Simulation summary

Q: What does PET-MAD-S 1.6+D3(BJ) (machine-learned potential) give for a sheet of La2GeI2 (R-3m) (2 layers)?
A: The energy of cleavage is 0.20 J m⁻².

Q: What does DFT (PBEsol) give for Ba3Sr2Pt (Immm, no. 71)?
A: The mean atomic volume is 49.3 Å3/atom.

Q: What does r2SCAN meta-GGA give for Fe4Co7Pt3 (P4mm, no. 99)?
A: The electronic density of states near the Fermi level (within about 0.4 eV) is 0.518 states/eV per atom, the spin polarization near EF is -53.02 % and the maximum local spin moment is 3.048 μ_B.

Q: What does r2SCAN+SOC give for the (10-10) facet of ScZr2N3 (P-3m1, no. 164) (11.1 Å film)?
A: The electronic density of states near the Fermi level (within about 0.2 eV) is 0.346 states/eV per atom.

Q: What does DFT (PBEsol) give for the (010) facet of Mg2SSe (Pmmn, no. 59) (16.0 Å film)?
A: The surface formation energy is 0.44 J m⁻².

Task: estimate the r2SCAN meta-GGA result for Ag_Cu in copper(II) oxide (P42/mmc, no. 131) (1 in 16).
Answer: substitution energy E_sub 1.07 eV

Q: What does r2SCAN meta-GGA give for Cu_Mo in MoAl5 (P6322, no. 182) (1 in 8)?
A: The lattice parameter along the a axis is 4.859 Å, the lattice parameter c is 8.885 Å, the average distance from the impurity site to the 12 nearest atoms is 2.792 Å and the relative variation of the volume per atom is 0.026 %.

Q: What does rMS-RPBEl give for a sheet of scandium sesquisulfide (P-3m1, no. 164) (1 layer)?
A: The CBM effective mass is 0.84 m_0.

Q: What does r2SCAN+D3(BJ)-ATM+SOC give for v_V[0] in Nb2VWC3 (R3m, no. 160) (28-atom cell)?
A: The electronic density of states near the Fermi level (within about 0.4 eV) is 0.439 states/eV per atom.

Task: estimate the HSE06 hybrid DFT result for Zr_Zn (site 1 of 8) in zinc(II) sulfide (P3m1, no. 156) (1 in 24).
Answer: calculated width of the largest electronic gap close to EF 2.466 eV, calculated E_gap (HOMO-LUMO) 0.436 eV, total magnetization of the cell 2 μ_B and maximum local spin moment 1.066 μ_B
Measurements on undoped ZnS (sphalerite, F-43m) find a band gap of 3.7 eV (0 K).

Task: estimate the r2SCAN meta-GGA result for Ti3Si (Cmcm, no. 63) (remark: doubtful: the cell's symmetry or starting geometry may have kept it from a lower structure).
Answer: electronic density of states near the Fermi level (within about 0.4 eV) 0.909 states/eV per atom

Task: estimate the DFT-LDA result for Ti5Ge3 (P-31m, no. 162).
Answer: electronic density of states near the Fermi level (within about 0.4 eV) 0.779 states/eV per atom

Q: What does r2SCAN+rVV10 give for Tl_In in In2CuMnS4 (I-42m, no. 121) (1 in 8) (remark: doubtful: the cells may differ in a second way, such as a distortion that only some of them made, so their differences needn't come from the stated change)?
A: The electronic density of states near the Fermi level (within about 0.4 eV) is 0.208 states/eV per atom, the spin polarization near EF is -35.49 % and the total magnetization of the cell is 19.02 μ_B.

Task: estimate the DFT (PBEsol) result for the (11-20) surface of TaNiCu (P-6m2) (10.3 Å film).
Answer: electronic density of states near the Fermi level (within about 0.2 eV) 0.915 states/eV per atom

Q: What does r2SCAN meta-GGA give for Pd_Ru in V5RuGe2 (P-4m2, no. 115) (1 in 4)?
A: The lattice parameter along the a axis is 4.712 Å, the lattice parameter c is 4.774 Å, the average distance from the impurity site to the 14 nearest atoms is 2.778 Å and the relative variation of the volume per atom is 0.588 %.

Task: estimate the SevenNet-l3i5 (machine-learned potential) result for the (10-11) facet of CoAs2O6 (P-31m, no. 162) (9.1 Å film) (remark: not the ground state).
Answer: surface formation energy 0.69 J m⁻²